DFT-HSE06 predicts that an O vacancy in a sandwich of amorphous Al₂O₃ between TiN(001) electrodes (distance to the outermost electrode plane 6.8 Å, interface 2, in am-Al₂O₃, coordination 3 Al, sheet density 8.6×10¹³ cm⁻²) (remark: one site in one model; not checked against measurements) has a defect formation energy at the electrode Fermi level, referenced to O₂ molecules of 6.08 eV, a gettering energy of this site's O into the electrode on an inner N site, the N moving towards the interface or into it (negative if exothermic) of 6.94 eV, an energy to transfer this site's O onto an already vacant N site of the electrode (negative if energetically favourable) of 2.06 eV and an O transfer energy from this site to the nearer interface (negative = favourable) of 1.83 eV.

DFT-r2SCAN predicts that H interstitial in an amorphous HfO₂ stack sandwiched between TiN(111) electrodes, with 5.2 more O atoms per nm² (8.9 Å from the outermost electrode plane at interface 1, in a-HfO₂, 8.6×10¹³ cm⁻²) (remark: one site in one model; the defect moves or rebonds away from this site; includes a wider rearrangement of the stack; only one void was searched; not checked against measurements) has a defect formation energy at the electrode Fermi level, referenced to H₂ molecules of -2.04 eV.